According to TM, CrTi3Zr2 (P6_3/mmc) has a calculated bandgap of 0.0 eV.

According to optB88-vdW, the (0001) As3BaMn3 surface (P6_3/m) (t_film = 10.2 Å) has a WF of 3.9 eV.

According to HSE, the (010) surface of Sc2FeC2 (C2/m) (9.2 Å film) has a calculated bandgap of 0.0 eV.

According to HSE, the (10-10) surface of Y6PdBi2 (P-62m) (21.7 Å film) (remark: doubtful: it includes the strain energy of another functional's geometry) has a specific surface energy of 0.8 J/m2.

According to PET-OMat-S (machine-learned potential), the (100) CoLaSb2 surface (P4/nmm) (t_film = 8.7 Å) has a specific surface energy of 0.7 J/m2.

At the r2SCAN+rVV10 level, substitutional iron on the silicon site in orthorhombic barium orthosilicate (1/4 substitution) shows a substitutional energy of 6.0 eV.

At the HSE level, substitutional indium on the silver site (site 1 of 2) in Ag2AuSn (I-4m2) (1/16 substitution) shows an electronic DOS in a window of about ±0.4 eV centered on the Fermi energy of 0.290 states/eV per atom.

At the HSE level, AlGaLiTi (Pmm2) shows a calculated bandgap of 0.0 eV.

At the EV93 level, A15 PdTi3 shows an electronic DOS in a window of about ±0.4 eV centered on the Fermi energy of 1.330 states/eV per atom.

According to DFT-LDA, HfSeTe (Cm) has a calculated bandgap of 0.0 eV.

At the WC level, substitutional lithium on the molybdenum site in A15 GeMo3 (1/24 substitution) (remark: doubtful: it includes the strain energy of another functional's geometry) shows a substitutional energy of 0.7 eV.

According to optB88-vdW, Ba2IrNiZn6 (R-3m) (remark: doubtful: it includes the strain energy of another functional's geometry) has an E_form of -0.3 eV per atom.

According to HISS, the (001) Ga6Mg5Zn surface (Immm) (t_film = 19.0 Å) has a WF of 3.9 eV.

According to HSE, CInNi3 (R-3m) has an electronic DOS in a window of about ±0.4 eV centered on the Fermi energy of 0.312 states/eV per atom.

According to r²SCAN, a substitutional palladium impurity in alpha-tin (1/32 substitution) (remark: doubtful) has a substitutional energy of 0.8 eV.

At the PET-OMat-S (machine-learned potential) level, Fe6Ge4Zr (R-3m) (remark: not the ground state) shows an average volume per atom of 14 A^3/atom.